Relaxed structures from a DFT study of these cases, among others:
- the reaction Ga(NMe2)2* + F* + HNMe2(g) → Ga(NMe2)3* + HF(g) at the added Ga atom (originally bonded to 6 F) on GaF3(01-12) with one added GaF3 unit
- the reaction Ga(NMe2)3* → Ga(NMe2)3(g) at the added Ga atom (originally bonded to 6 F) on GaF3(01-12) with one added GaF3 unit
- the reaction Ga* + 3 F* → GaF3(g) at the added Ga atom (originally bonded to 6 F) on GaF3(01-12) with one added GaF3 unit
- the reaction Ga* + 3 F* + 3 HNMe2(g) → Ga(NMe2)3(g) + 3 HF(g) at the added Ga atom (originally bonded to 6 F) on GaF3(01-12) with one added GaF3 unit
- the etch reaction GaF3(s) + 3 HNMe2(g) → Ga(NMe2)3(g) + 3 HF(g) of bulk GaF3 (R-3c)
- gaseous Ga(NMe2)3
- the reaction Ga(NMe2)2* + F* + Ga(NMe2)3(g) → Ga(NMe2)3* + GaF(NMe2)2(g) at the added Ga atom (originally bonded to 6 F) on GaF3(01-12) with one added GaF3 unit
- the reaction Ga* + 3 F* + 2 Ga(NMe2)3(g) → 3 GaF(NMe2)2(g) at the added Ga atom (originally bonded to 6 F) on GaF3(01-12) with one added GaF3 unit

They can include metastable forms and reference structures, such as a clean host or a free molecule. Learned potentials proposed many of the starting structures, and made any amorphous part.

A slab (C6F144Ga49H18N3), relaxed in r2SCAN+rVV10 with the first 56 atoms held:
220
Lattice="14.2072 0 0 0.9766 14.1736 0 0 0 32.5" pbc="T T F"
F 6.819 0.623 6
F 13.922 0.623 6
F 3.511 4.167 6.001
F 10.614 4.166 6
F 7.306 7.71 6
F 14.411 7.71 6.001
F 3.999 11.253 6.001
F 11.103 11.253 6
F 2.131 0.551 7.268
F 9.235 0.551 7.268
F 4.355 1.89 7.332
F 11.459 1.89 7.331
F 5.927 4.095 7.269
F 13.031 4.095 7.268
F 1.047 5.433 7.332
F 8.151 5.433 7.331
F 2.62 7.638 7.269
F 9.723 7.638 7.268
F 4.843 8.977 7.332
F 11.947 8.977 7.331
F 6.415 11.182 7.269
F 13.519 11.181 7.269
F 1.536 12.52 7.332
F 8.639 12.52 7.331
Ga 0.254 0.226 7.605
Ga 7.357 0.226 7.605
Ga 4.05 3.77 7.606
Ga 11.153 3.77 7.605
Ga 0.742 7.313 7.606
Ga 7.846 7.313 7.605
Ga 4.538 10.857 7.606
Ga 11.642 10.857 7.605
Ga 3.792 0.278 8.02
Ga 10.896 0.278 8.02
Ga 0.484 3.821 8.02
Ga 7.588 3.821 8.02
Ga 4.28 7.365 8.02
Ga 11.384 7.365 8.02
Ga 0.973 10.908 8.02
Ga 8.076 10.908 8.02
F 7.137 2.047 8.249
F 14.241 2.047 8.249
F 2.252 3.317 8.225
F 9.355 3.317 8.225
F 3.829 5.591 8.25
F 10.933 5.591 8.249
F 6.048 6.86 8.226
F 13.151 6.86 8.225
F 7.626 9.134 8.249
F 14.729 9.134 8.25
F 2.74 10.403 8.226
F 9.844 10.403 8.225
F 4.318 12.678 8.249
F 11.421 12.678 8.249
F 6.536 13.947 8.225
F 13.639 13.947 8.225
F 4.573 3.446 9.467
F 11.675 3.443 9.461
F 1.248 6.999 9.485
F 8.361 6.992 9.463
F 5.074 10.524 9.452
F 12.139 10.566 9.502
F 1.751 14.075 9.46
F 8.853 14.081 9.466
F 3.41 0.887 9.706
F 10.518 0.869 9.712
F 7.208 4.425 9.707
F 14.323 4.398 9.716
F 3.934 7.969 9.712
F 11.023 7.963 9.71
F 7.716 11.522 9.707
F 14.799 11.501 9.709
F 5.759 0.892 10.848
F 2.952 11.511 10.818
F 5.3 12.876 10.848
F 12.867 0.894 10.866
F 1.017 2.222 10.897
F 8.11 2.248 10.87
F 2.467 4.404 10.869
F 9.561 4.434 10.855
F 4.845 5.776 10.885
F 11.915 5.781 10.871
F 6.268 7.987 10.892
F 13.373 7.96 10.947
F 1.519 9.314 10.91
F 8.6 9.338 10.868
F 10.063 11.544 10.922
F 12.397 12.871 10.922
Ga 0.459 0.453 11.213
Ga 7.561 0.474 11.216
Ga 4.271 4.008 11.221
Ga 11.37 4.01 11.209
Ga 8.067 7.559 11.217
Ga 4.749 11.096 11.191
Ga 0.985 7.524 11.268
Ga 11.864 11.096 11.301
Ga 4.02 0.468 11.469
Ga 11.117 0.474 11.482
Ga 0.72 3.992 11.491
Ga 7.82 4.023 11.472
Ga 4.529 7.555 11.487
Ga 11.612 7.559 11.48
Ga 1.21 11.094 11.467
Ga 8.31 11.115 11.475
F 2.213 0.034 11.816
F 9.302 0.068 11.837
F 3.74 2.294 11.848
F 10.819 2.307 11.824
F 6.015 3.591 11.836
F 13.112 3.576 11.832
F 0.425 5.796 11.846
F 7.517 5.849 11.836
F 2.757 7.066 11.792
F 9.793 7.128 11.807
F 4.225 9.389 11.844
F 11.291 9.38 11.828
F 6.496 10.685 11.808
F 13.628 10.655 11.845
F 0.9 12.933 11.819
F 7.996 12.944 11.838
F 4.389 11.763 12.945
F 0.093 1.047 13.012
F 7.162 1.127 12.982
F 3.9 4.639 13
F 10.994 4.639 12.979
F 0.777 8.024 13.037
F 7.765 8.199 13.011
F 11.578 11.674 13.102
F 4.561 0.124 13.231
F 11.643 0.158 13.236
F 8.347 3.669 13.23
F 8.835 10.775 13.226
F 1.807 10.94 13.213
F 1.265 3.64 13.254
F 5.043 7.231 13.264
F 11.928 7.193 13.262
F 2.449 0.982 14.384
F 9.524 1.084 14.437
F 11.932 2.431 14.441
F 8.645 5.989 14.406
F 12.276 9.466 14.407
F 6.747 11.698 14.37
F 4.836 2.431 14.509
F 13.387 4.485 14.478
F 6.265 4.564 14.476
F 5.379 9.521 14.493
F 13.891 11.833 14.484
F 9.084 13.116 14.491
F 1.689 5.92 14.554
F 2.978 8.17 14.584
Ga 4.963 11.315 14.615
Ga 0.647 0.71 14.712
Ga 7.728 0.736 14.673
Ga 4.461 4.24 14.69
Ga 11.57 4.224 14.658
Ga 8.255 7.776 14.716
Ga 1.201 7.71 14.885
F 14.823 9.511 14.902
Ga 12.108 11.299 14.878
F 2.012 13.085 14.917
F 13.691 7.024 14.983
F 10.059 8.056 14.99
Ga 4.235 0.66 15.074
Ga 11.313 0.703 15.077
Ga 0.998 4.219 15.102
Ga 8.081 4.239 15.074
Ga 4.772 7.767 15.124
Ga 1.394 11.235 15.103
Ga 8.517 11.339 15.065
Ga 11.966 7.735 15.156
F 3.306 10.827 15.25
F 6.091 0.28 15.399
F 13.185 0.315 15.398
F 2.847 3.751 15.422
F 9.919 3.77 15.353
F 6.624 7.297 15.401
F 8.025 9.483 15.395
F 10.324 10.912 15.363
F 4.793 12.961 15.432
F 11.807 13.081 15.413
F 0.561 2.363 15.496
F 7.583 2.404 15.457
F 4.325 5.912 15.47
F 11.397 5.861 15.473
F 12.67 10.828 16.605
F 3.791 1.157 16.687
F 11.001 1.298 16.693
F 0.615 4.745 16.728
F 7.795 4.857 16.682
F 8.088 11.852 16.682
F 1.067 8.048 16.756
F 4.518 8.335 16.76
N 12.341 8.159 17.02
N 1.122 11.019 17.017
H 13.975 12.673 17.122
H 10.768 9.604 17.196
H 13.533 6.399 17.321
Ga 13.944 9.483 17.387
H 2.775 9.704 17.383
C 14.842 12.277 17.642
H 1.434 13.024 17.635
H 10.351 7.959 17.724
C 11.138 8.718 17.7
H 3.103 11.421 17.691
H 11.834 6.25 17.819
C 12.696 6.918 17.776
C 2.353 10.63 17.762
H 11.392 8.966 18.731
H 14.578 12.082 18.682
H 12.957 7.206 18.795
H 2.083 10.502 18.811
N 13.974 9.465 19.229
H 1.221 7.95 19.324
H 12.532 10.98 19.462
C 0.627 8.584 19.985
C 13.169 10.326 20.062
H 1.327 9.145 20.624
H 14.258 7.923 20.651
H 12.512 9.749 20.733
H 13.789 10.969 20.708

A slab (C6F144Ga49H18N3), relaxed in r2SCAN+rVV10 with the first 56 atoms held:
220
Lattice="14.2072 0 0 0.9766 14.1736 0 0 0 32.5" pbc="T T F"
F 6.819 0.623 6
F 13.922 0.623 6
F 3.511 4.167 6.001
F 10.614 4.166 6
F 7.306 7.71 6
F 14.411 7.71 6.001
F 3.999 11.253 6.001
F 11.103 11.253 6
F 2.131 0.551 7.268
F 9.235 0.551 7.268
F 4.355 1.89 7.332
F 11.459 1.89 7.331
F 5.927 4.095 7.269
F 13.031 4.095 7.268
F 1.047 5.433 7.332
F 8.151 5.433 7.331
F 2.62 7.638 7.269
F 9.723 7.638 7.268
F 4.843 8.977 7.332
F 11.947 8.977 7.331
F 6.415 11.182 7.269
F 13.519 11.181 7.269
F 1.536 12.52 7.332
F 8.639 12.52 7.331
Ga 0.254 0.226 7.605
Ga 7.357 0.226 7.605
Ga 4.05 3.77 7.606
Ga 11.153 3.77 7.605
Ga 0.742 7.313 7.606
Ga 7.846 7.313 7.605
Ga 4.538 10.857 7.606
Ga 11.642 10.857 7.605
Ga 3.792 0.278 8.02
Ga 10.896 0.278 8.02
Ga 0.484 3.821 8.02
Ga 7.588 3.821 8.02
Ga 4.28 7.365 8.02
Ga 11.384 7.365 8.02
Ga 0.973 10.908 8.02
Ga 8.076 10.908 8.02
F 7.137 2.047 8.249
F 14.241 2.047 8.249
F 2.252 3.317 8.225
F 9.355 3.317 8.225
F 3.829 5.591 8.25
F 10.933 5.591 8.249
F 6.048 6.86 8.226
F 13.151 6.86 8.225
F 7.626 9.134 8.249
F 14.729 9.134 8.25
F 2.74 10.403 8.226
F 9.844 10.403 8.225
F 4.318 12.678 8.249
F 11.421 12.678 8.249
F 6.536 13.947 8.225
F 13.639 13.947 8.225
F 4.573 3.446 9.467
F 11.675 3.442 9.461
F 1.248 6.999 9.485
F 8.361 6.992 9.463
F 5.074 10.524 9.452
F 12.139 10.565 9.501
F 1.751 14.075 9.46
F 8.853 14.082 9.466
F 3.41 0.887 9.706
F 10.518 0.869 9.712
F 7.209 4.425 9.708
F 14.323 4.398 9.717
F 3.933 7.97 9.712
F 11.023 7.963 9.71
F 7.715 11.522 9.707
F 14.799 11.501 9.709
F 5.76 0.892 10.849
F 2.952 11.512 10.817
F 5.3 12.876 10.848
F 12.867 0.893 10.865
F 1.017 2.222 10.896
F 8.11 2.248 10.871
F 2.467 4.404 10.869
F 9.562 4.434 10.856
F 4.845 5.776 10.884
F 11.915 5.781 10.871
F 6.268 7.987 10.891
F 13.373 7.959 10.947
F 1.519 9.314 10.91
F 8.599 9.338 10.868
F 10.063 11.543 10.921
F 12.397 12.871 10.922
Ga 0.459 0.453 11.212
Ga 7.562 0.474 11.217
Ga 4.272 4.008 11.22
Ga 11.37 4.009 11.209
Ga 8.067 7.559 11.217
Ga 4.749 11.096 11.191
Ga 0.985 7.524 11.268
Ga 11.864 11.096 11.299
Ga 4.02 0.468 11.469
Ga 11.118 0.474 11.482
Ga 0.72 3.992 11.491
Ga 7.82 4.023 11.472
Ga 4.528 7.555 11.486
Ga 11.612 7.558 11.48
Ga 1.21 11.094 11.466
Ga 8.31 11.115 11.475
F 2.214 0.034 11.816
F 9.303 0.068 11.838
F 3.74 2.295 11.847
F 10.82 2.306 11.826
F 6.015 3.592 11.836
F 13.113 3.576 11.832
F 0.425 5.796 11.845
F 7.517 5.849 11.836
F 2.757 7.066 11.792
F 9.793 7.128 11.807
F 4.225 9.389 11.843
F 11.291 9.38 11.827
F 6.496 10.686 11.808
F 13.628 10.655 11.844
F 0.901 12.933 11.819
F 7.996 12.945 11.839
F 4.388 11.763 12.945
F 0.094 1.049 13.01
F 7.165 1.127 12.983
F 3.901 4.64 13
F 10.994 4.638 12.98
F 0.775 8.024 13.037
F 7.764 8.198 13.011
F 11.576 11.672 13.1
F 4.563 0.123 13.23
F 11.643 0.159 13.237
F 8.346 3.67 13.231
F 8.834 10.775 13.226
F 1.808 10.938 13.212
F 1.265 3.64 13.254
F 5.044 7.231 13.263
F 11.929 7.192 13.262
F 2.451 0.984 14.379
F 9.526 1.084 14.448
F 11.931 2.43 14.45
F 8.644 5.989 14.408
F 12.277 9.464 14.404
F 6.746 11.697 14.373
F 4.838 2.432 14.507
F 13.388 4.485 14.479
F 6.265 4.565 14.481
F 5.378 9.522 14.489
F 13.891 11.832 14.48
F 9.083 13.115 14.493
F 1.689 5.921 14.554
F 2.978 8.17 14.579
Ga 4.961 11.316 14.616
Ga 0.65 0.711 14.708
Ga 7.728 0.736 14.676
Ga 4.461 4.241 14.689
Ga 11.571 4.224 14.659
Ga 8.255 7.776 14.717
Ga 1.201 7.711 14.886
F 14.822 9.512 14.903
Ga 12.108 11.297 14.875
F 2.015 13.085 14.911
F 13.691 7.024 14.984
F 10.059 8.055 14.989
Ga 4.235 0.661 15.073
Ga 11.316 0.698 15.08
Ga 0.999 4.218 15.103
Ga 8.081 4.239 15.076
Ga 4.77 7.769 15.122
Ga 1.393 11.237 15.101
Ga 8.517 11.338 15.066
Ga 11.965 7.735 15.156
F 3.305 10.827 15.252
F 6.09 0.28 15.401
F 13.189 0.311 15.392
F 2.848 3.751 15.422
F 9.919 3.769 15.354
F 6.623 7.298 15.401
F 8.024 9.482 15.396
F 10.324 10.909 15.361
F 4.792 12.963 15.431
F 11.805 13.077 15.409
F 0.562 2.362 15.495
F 7.582 2.403 15.458
F 4.324 5.914 15.469
F 11.397 5.86 15.473
F 12.668 10.827 16.602
F 3.787 1.162 16.684
F 11.017 1.274 16.706
F 0.618 4.743 16.73
F 7.8 4.856 16.685
F 8.092 11.848 16.684
F 1.069 8.051 16.755
F 4.513 8.342 16.756
N 12.34 8.159 17.02
N 1.117 11.027 17.015
H 13.971 12.682 17.1
H 10.767 9.605 17.195
H 13.532 6.4 17.322
Ga 13.944 9.485 17.387
H 2.769 9.716 17.394
C 14.832 12.289 17.63
H 1.425 13.035 17.627
H 10.35 7.96 17.725
C 11.137 8.719 17.7
H 3.096 11.436 17.69
H 11.833 6.251 17.818
C 12.694 6.919 17.777
C 2.347 10.645 17.766
H 11.392 8.968 18.731
H 14.554 12.103 18.669
H 12.955 7.207 18.796
H 2.075 10.524 18.816
N 13.976 9.465 19.228
H 1.221 7.948 19.325
H 12.538 10.983 19.461
C 0.627 8.582 19.985
C 13.173 10.329 20.061
H 14.255 7.921 20.649
H 1.325 9.143 20.626
H 12.514 9.755 20.733
H 13.796 10.972 20.705

A slab (C6F144Ga49H18N3), relaxed in r2SCAN+rVV10 with the first 56 atoms held:
220
Lattice="14.2072 0 0 0.9766 14.1736 0 0 0 32.5" pbc="T T F"
F 6.819 0.623 6
F 13.922 0.623 6
F 3.511 4.167 6.001
F 10.614 4.166 6
F 7.306 7.71 6
F 14.411 7.71 6.001
F 3.999 11.253 6.001
F 11.103 11.253 6
F 2.131 0.551 7.268
F 9.235 0.551 7.268
F 4.355 1.89 7.332
F 11.459 1.89 7.331
F 5.927 4.095 7.269
F 13.031 4.095 7.268
F 1.047 5.433 7.332
F 8.151 5.433 7.331
F 2.62 7.638 7.269
F 9.723 7.638 7.268
F 4.843 8.977 7.332
F 11.947 8.977 7.331
F 6.415 11.182 7.269
F 13.519 11.181 7.269
F 1.536 12.52 7.332
F 8.639 12.52 7.331
Ga 0.254 0.226 7.605
Ga 7.357 0.226 7.605
Ga 4.05 3.77 7.606
Ga 11.153 3.77 7.605
Ga 0.742 7.313 7.606
Ga 7.846 7.313 7.605
Ga 4.538 10.857 7.606
Ga 11.642 10.857 7.605
Ga 3.792 0.278 8.02
Ga 10.896 0.278 8.02
Ga 0.484 3.821 8.02
Ga 7.588 3.821 8.02
Ga 4.28 7.365 8.02
Ga 11.384 7.365 8.02
Ga 0.973 10.908 8.02
Ga 8.076 10.908 8.02
F 7.137 2.047 8.249
F 14.241 2.047 8.249
F 2.252 3.317 8.225
F 9.355 3.317 8.225
F 3.829 5.591 8.25
F 10.933 5.591 8.249
F 6.048 6.86 8.226
F 13.151 6.86 8.225
F 7.626 9.134 8.249
F 14.729 9.134 8.25
F 2.74 10.403 8.226
F 9.844 10.403 8.225
F 4.318 12.678 8.249
F 11.421 12.678 8.249
F 6.536 13.947 8.225
F 13.639 13.947 8.225
F 11.679 3.429 9.45
F 4.571 3.451 9.469
F 1.218 7.033 9.533
F 8.371 6.983 9.456
F 5.078 10.529 9.455
F 12.133 10.555 9.497
F 1.765 14.078 9.451
F 8.85 14.078 9.468
F 3.423 0.888 9.709
F 10.51 0.861 9.712
F 7.2 4.424 9.705
F 14.32 4.427 9.708
F 3.92 7.966 9.713
F 11.03 7.958 9.714
F 7.714 11.521 9.708
F 14.789 11.521 9.692
F 12.863 0.886 10.833
F 9.555 4.42 10.835
F 2.964 11.527 10.793
F 5.768 0.895 10.868
F 8.108 2.243 10.87
F 1.024 2.252 10.854
F 2.468 4.433 10.864
F 4.838 5.785 10.891
F 11.906 5.772 10.855
F 6.261 7.979 10.865
F 1.515 9.311 10.929
F 8.6 9.333 10.859
F 10.059 11.529 10.918
F 5.302 12.884 10.864
F 12.392 12.856 10.919
F 13.378 7.973 11.005
Ga 0.463 0.479 11.191
Ga 7.57 0.466 11.221
Ga 4.266 4.018 11.222
Ga 11.366 3.996 11.19
Ga 8.063 7.556 11.199
Ga 4.752 11.104 11.197
Ga 11.861 11.078 11.296
Ga 0.978 7.551 11.367
Ga 1.212 11.11 11.426
Ga 4.024 0.479 11.479
Ga 11.127 0.459 11.478
Ga 0.718 4.016 11.474
Ga 7.815 4.018 11.465
Ga 11.613 7.541 11.484
Ga 4.522 7.565 11.483
Ga 8.31 11.108 11.474
F 2.213 0.07 11.821
F 9.311 0.059 11.842
F 3.735 2.308 11.847
F 10.83 2.29 11.822
F 6.01 3.6 11.838
F 13.114 3.577 11.808
F 7.522 5.847 11.829
F 2.754 7.089 11.839
F 9.789 7.133 11.824
F 4.232 9.397 11.842
F 11.287 9.359 11.838
F 13.631 10.645 11.805
F 6.5 10.687 11.816
F 0.908 12.946 11.791
F 8.004 12.936 11.846
F 0.419 5.814 11.879
F 0.088 1.151 12.941
F 7.203 1.11 12.996
F 10.962 4.606 12.95
F 3.902 4.652 13.008
F 7.706 8.204 12.974
F 4.413 11.754 12.966
F 1.868 10.851 13.124
F 11.557 11.624 13.092
F 4.564 0.139 13.239
F 11.662 0.127 13.229
F 1.287 3.706 13.239
F 8.332 3.659 13.225
F 12.013 7.12 13.242
F 0.784 8.032 13.192
F 8.821 10.748 13.232
F 5.037 7.247 13.264
F 13.88 11.818 14.238
F 2.121 13.149 14.295
F 2.498 1.084 14.448
F 11.99 2.383 14.444
F 13.359 4.558 14.358
F 8.652 5.965 14.395
F 12.342 9.382 14.4
F 9.582 1.01 14.503
F 4.84 2.449 14.494
F 6.259 4.552 14.533
F 6.755 11.669 14.475
F 9.111 13.071 14.495
Ga 0.688 0.731 14.613
Ga 11.575 4.16 14.608
F 5.343 9.535 14.552
Ga 7.778 0.7 14.68
Ga 4.436 4.237 14.701
Ga 8.232 7.752 14.653
F 10.043 8.083 14.721
F 3.001 8.182 14.687
Ga 4.949 11.34 14.661
F 1.593 5.99 14.782
Ga 12.197 11.231 14.838
Ga 1.434 11.465 14.898
Ga 11.404 0.617 15.093
Ga 4.275 0.683 15.096
Ga 0.934 4.235 15.08
Ga 8.089 4.213 15.073
Ga 11.861 7.674 15.107
Ga 4.788 7.753 15.128
Ga 1.192 7.858 15.119
F 0.778 9.72 15.079
Ga 8.569 11.295 15.074
F 13.643 7.148 15.229
F 13.282 0.214 15.329
F 9.931 3.705 15.316
F 3.28 10.924 15.319
F 10.405 10.862 15.329
F 6.131 0.26 15.388
F 0.506 2.369 15.389
F 2.795 3.791 15.434
F 11.333 5.814 15.388
F 6.633 7.245 15.355
F 8.052 9.435 15.405
F 4.793 13.011 15.438
F 11.908 12.989 15.444
F 7.613 2.377 15.451
F 4.307 5.903 15.478
F 12.894 10.631 16.51
F 1.169 12.084 16.526
F 3.927 1.231 16.716
F 11.126 1.234 16.703
F 14.505 4.511 16.703
F 7.878 4.846 16.689
F 8.244 11.772 16.723
F 4.699 8.207 16.821
N 11.879 8.008 17.061
N 1.042 8.229 17.101
H 10.511 9.646 17.089
H 1.722 10.264 17.28
H 12.835 6.127 17.436
H 3.004 9.026 17.379
H 9.796 8.06 17.464
Ga 13.474 9.096 17.539
H 0.704 6.171 17.57
C 10.673 8.701 17.594
C 1.978 9.272 17.638
H 11.096 6.158 17.776
H 2.352 6.749 17.84
C 12.022 6.732 17.829
C 1.292 7.01 17.917
H 13.378 11.799 18.512
H 10.808 8.893 18.66
H 1.889 9.281 18.727
H 12.21 6.967 18.88
H 1.079 7.21 18.97
N 13.362 9.812 19.225
C 13.646 11.231 19.4
H 14.709 11.422 19.613
H 13.063 11.622 20.242
H 13.505 7.991 20.287
C 13.738 9.052 20.401
H 14.808 9.135 20.655
H 13.178 9.415 21.272

A slab (C6F144Ga49H18N3), relaxed in r2SCAN+rVV10 with the first 56 atoms held:
220
Lattice="14.2072 0 0 0.9766 14.1736 0 0 0 32.5" pbc="T T F"
F 6.819 0.623 6
F 13.922 0.623 6
F 3.511 4.167 6.001
F 10.614 4.166 6
F 7.306 7.71 6
F 14.411 7.71 6.001
F 3.999 11.253 6.001
F 11.103 11.253 6
F 2.131 0.551 7.268
F 9.235 0.551 7.268
F 4.355 1.89 7.332
F 11.459 1.89 7.331
F 5.927 4.095 7.269
F 13.031 4.095 7.268
F 1.047 5.433 7.332
F 8.151 5.433 7.331
F 2.62 7.638 7.269
F 9.723 7.638 7.268
F 4.843 8.977 7.332
F 11.947 8.977 7.331
F 6.415 11.182 7.269
F 13.519 11.181 7.269
F 1.536 12.52 7.332
F 8.639 12.52 7.331
Ga 0.254 0.226 7.605
Ga 7.357 0.226 7.605
Ga 4.05 3.77 7.606
Ga 11.153 3.77 7.605
Ga 0.742 7.313 7.606
Ga 7.846 7.313 7.605
Ga 4.538 10.857 7.606
Ga 11.642 10.857 7.605
Ga 3.792 0.278 8.02
Ga 10.896 0.278 8.02
Ga 0.484 3.821 8.02
Ga 7.588 3.821 8.02
Ga 4.28 7.365 8.02
Ga 11.384 7.365 8.02
Ga 0.973 10.908 8.02
Ga 8.076 10.908 8.02
F 7.137 2.047 8.249
F 14.241 2.047 8.249
F 2.252 3.317 8.225
F 9.355 3.317 8.225
F 3.829 5.591 8.25
F 10.933 5.591 8.249
F 6.048 6.86 8.226
F 13.151 6.86 8.225
F 7.626 9.134 8.249
F 14.729 9.134 8.25
F 2.74 10.403 8.226
F 9.844 10.403 8.225
F 4.318 12.678 8.249
F 11.421 12.678 8.249
F 6.536 13.947 8.225
F 13.639 13.947 8.225
F 4.575 3.445 9.464
F 11.678 3.433 9.454
F 1.244 7.007 9.492
F 8.375 6.988 9.46
F 5.073 10.535 9.46
F 12.133 10.558 9.499
F 1.757 14.074 9.458
F 8.851 14.082 9.469
F 3.418 0.885 9.709
F 10.513 0.863 9.713
F 7.203 4.425 9.707
F 14.311 4.421 9.706
F 11.026 7.949 9.718
F 3.919 7.973 9.709
F 7.715 11.521 9.709
F 14.807 11.51 9.704
F 12.864 0.882 10.846
F 9.556 4.427 10.843
F 2.96 11.52 10.829
F 5.764 0.898 10.863
F 1.01 2.238 10.853
F 8.108 2.25 10.876
F 2.463 4.423 10.852
F 4.829 5.785 10.867
F 11.91 5.775 10.866
F 6.269 7.982 10.85
F 13.373 7.962 10.931
F 1.521 9.312 10.897
F 8.607 9.339 10.867
F 10.062 11.533 10.925
F 5.299 12.883 10.871
F 12.394 12.86 10.924
Ga 0.461 0.464 11.206
Ga 7.567 0.473 11.22
Ga 4.266 4.017 11.211
Ga 11.365 4.002 11.195
Ga 8.07 7.561 11.205
Ga 4.754 11.102 11.208
Ga 0.973 7.545 11.281
Ga 11.864 11.082 11.3
Ga 4.021 0.479 11.478
Ga 11.124 0.464 11.48
Ga 0.716 4.005 11.467
Ga 7.816 4.025 11.472
Ga 11.622 7.544 11.497
Ga 4.528 7.562 11.474
Ga 1.214 11.097 11.459
Ga 8.311 11.114 11.476
F 2.213 0.064 11.827
F 9.308 0.065 11.842
F 3.734 2.309 11.841
F 10.827 2.298 11.824
F 6.01 3.608 11.84
F 13.11 3.586 11.82
F 0.427 5.817 11.847
F 7.526 5.854 11.833
F 2.74 7.1 11.813
F 9.799 7.137 11.837
F 4.238 9.391 11.841
F 11.3 9.361 11.846
F 13.631 10.638 11.81
F 6.501 10.693 11.823
F 0.913 12.931 11.818
F 8.002 12.944 11.844
F 0.088 1.123 12.967
F 7.19 1.122 12.992
F 10.969 4.629 12.957
F 3.898 4.66 12.984
F 7.709 8.21 12.982
F 4.399 11.752 12.977
F 0.676 8.108 13.075
F 11.568 11.636 13.097
F 4.557 0.146 13.241
F 11.665 0.145 13.231
F 1.264 3.632 13.216
F 8.333 3.681 13.237
F 5.115 7.225 13.221
F 1.822 10.797 13.183
F 8.812 10.769 13.236
F 12.078 7.155 13.258
F 3.037 8.176 14.331
F 13.898 11.721 14.314
F 11.977 2.414 14.439
F 13.37 4.561 14.421
F 1.58 5.93 14.427
F 8.62 5.993 14.437
F 12.365 9.414 14.43
F 2.076 13.114 14.392
F 2.475 1.072 14.452
F 9.567 1.054 14.472
F 4.848 2.462 14.471
F 6.263 4.583 14.533
F 5.369 9.558 14.512
F 6.75 11.704 14.486
F 9.11 13.098 14.501
Ga 0.671 0.717 14.65
Ga 11.573 4.193 14.617
Ga 7.768 0.725 14.677
Ga 4.45 4.256 14.675
Ga 8.227 7.785 14.672
F 10.054 8.086 14.657
Ga 4.945 11.356 14.672
Ga 1.27 7.763 14.828
Ga 12.164 11.261 14.863
Ga 0.97 4.227 15.049
Ga 1.438 11.374 15.001
Ga 4.267 0.702 15.091
Ga 11.38 0.656 15.087
Ga 8.084 4.23 15.091
Ga 11.891 7.727 15.146
Ga 4.752 7.793 15.061
Ga 8.558 11.327 15.076
F 9.932 3.754 15.338
F 13.714 7.272 15.322
F 0.929 9.569 15.292
F 10.375 10.865 15.331
F 13.253 0.243 15.363
F 6.124 0.281 15.389
F 0.507 2.386 15.426
F 2.82 3.794 15.4
F 4.28 5.939 15.418
F 11.375 5.854 15.395
F 6.598 7.335 15.402
F 8.056 9.465 15.414
F 3.304 10.901 15.361
F 4.784 13.03 15.443
F 11.869 13.036 15.407
F 7.606 2.397 15.459
H 1.688 7.645 16.539
F 12.749 10.754 16.569
F 1.162 11.998 16.615
F 3.914 1.274 16.701
F 11.076 1.286 16.688
F 0.555 4.763 16.673
F 7.852 4.849 16.711
F 4.353 8.307 16.69
F 8.252 11.791 16.736
H 10.116 9.413 17.003
N 11.743 8.036 17.097
H 9.65 7.708 17.267
H 12.882 6.258 17.48
C 10.383 8.488 17.503
H 0.54 6.73 17.581
C 1.181 7.596 17.672
H 11.151 6.113 17.806
H 2.285 10.012 17.776
C 12.012 6.779 17.868
Ga 13.041 9.363 17.891
N 14.807 8.765 18.087
H 2.118 7.357 18.185
H 10.891 11.269 18.352
H 10.366 8.652 18.582
C 1.557 9.77 18.556
H 1.043 10.691 18.824
H 12.17 7.03 18.922
C 11.382 11.219 19.325
H 2.098 9.393 19.43
N 12.339 10.13 19.383
H 11.858 12.194 19.501
H 10.6 11.09 20.085
H 13.754 9.241 20.656
C 13.025 10.055 20.655
H 13.559 10.986 20.9
H 12.314 9.865 21.47
